Sn2WO5 in P21/c; r2SCAN+rVV10; c_V(298 K) 0.314 J g⁻¹ K⁻¹
triclinic MoO(SO4) in P-1, triclinic; r2SCAN+U; c_V(298 K) 0.547 J g⁻¹ K⁻¹
α-MnSe in Fm-3m; r²SCAN; c_V(298 K) 0.360 J g⁻¹ K⁻¹
orthorhombic Rb2Al2Si3O10 in Fdd2, orthorhombic; r²SCAN; c_V(298 K) 0.594 J g⁻¹ K⁻¹
Ge2TeS in P21/m; r²SCAN; c_V(298 K) 0.314 J g⁻¹ K⁻¹
GdCu3Fe4O12 in Im-3; r2SCAN+U; c_V(298 K) 0.499 J g⁻¹ K⁻¹
monoclinic ordered Cd0.5Zn0.5Te in Cm, monoclinic; r2SCAN+rVV10; c_V(298 K) 0.223 J g⁻¹ K⁻¹
CrCl2 in Pnnm; r2SCAN+U; c_V(298 K) 0.564 J g⁻¹ K⁻¹